At the ωB97M-V//ωB97X-D3(BJ) level, the gas-phase ion-pair formation e⁻ + Ca(O2CH) → Ca⁺ + O2CH⁻ + e⁻ (remark: not checked against measurements) shows a thermodynamic threshold (T = 0 K) of 7.26 eV.
According to PBE0-D3(BJ)//ωB97X-D3(BJ), the gas-phase dissociative ionization e⁻ + SeH(OtBu) → Se(OtBu)⁺ + H + 2 e⁻ (remark: not checked against measurements) has a thermodynamic threshold (T = 0 K) of 10.99 eV.
At the ωB97M-V//ωB97X-D3(BJ) level, the formation of the CF3CH2CF2⁺/F⁻ ion pair in electron collisions with free CF3CH2CF3 molecules (parent molecule: 1,1,1,3,3,3-hexafluoropropane) (remark: not checked against measurements) shows a thermodynamic threshold (T = 0 K) of 10.21 eV.
According to B2GP-PLYP-D3(BJ)//ωB97X-D3(BJ), the gas-phase ion-pair formation e⁻ + Rh(EtCp)(CO)2 → Rh(EtCp)(CO)⁻ + CO⁺ + e⁻ (remark: not checked against measurements) has a thermodynamic threshold (T = 0 K) of 14.95 eV.
According to r²SCAN-D4//ωB97X-D3(BJ), the gas-phase DEA reaction CH2I2 + e⁻ → CHI2 + H⁻ (remark: not checked against measurements) has a thermodynamic threshold (T = 0 K) of 3.18 eV.
According to B2GP-PLYP-D3(BJ)//ωB97X-D3(BJ), the gas-phase dissociative ionization e⁻ + GeCl3(NEt2) → GeCl3 + NEt2⁺ (rearranged) + 2 e⁻ (remark: not checked against measurements) has a thermodynamic threshold (T = 0 K) of 8.21 eV.
At the B2GP-PLYP-D3(BJ)//ωB97X-D3(BJ) level, F-atom loss on electron ionization of gaseous CF3Cl (products: CF2Cl⁺ + F + 2 e⁻) (remark: this method's mean absolute error is over its lab check's limit) shows a thermodynamic threshold (T = 0 K) of 13.63 eV.
At the CCSD(T)//ωB97X-D3(BJ) level, the gas-phase DEA reaction RhHF2 + e⁻ → RhF2 + H⁻ (remark: not checked against measurements) shows a thermodynamic threshold (T = 0 K) of 1.39 eV.
At the ωB97M-V//ωB97X-D3(BJ) level, the gas-phase ion-pair process e⁻ + PO2(OH) → PO2⁺ + OH⁻ + e⁻ (remark: not checked against measurements) shows a thermodynamic threshold (T = 0 K) of 13.64 eV.
At the r²SCAN-D4//ωB97X-D3(BJ) level, gas-phase SiF⁺ production via e⁻ + SiF(SH) → SiF⁺ + SH + 2e⁻ (remark: not checked against measurements) shows a thermodynamic threshold (T = 0 K) of 11.29 eV.
At the PBE0-D3(BJ)//ωB97X-D3(BJ) level, the W(PF3)⁻ + PF3 channel of dissociative attachment to W(PF3)2 in the gas phase (remark: not checked against measurements; a ground state's spin is unsure) shows a thermodynamic threshold (T = 0 K) of 0.46 eV.
According to CCSD(T)//ωB97X-D3(BJ), the gas-phase dissociative ionization e⁻ + BMe2(SiCl3) → BMe2 + SiCl3⁺ + 2 e⁻ (remark: not checked against measurements) has a thermodynamic threshold (T = 0 K) of 11.70 eV.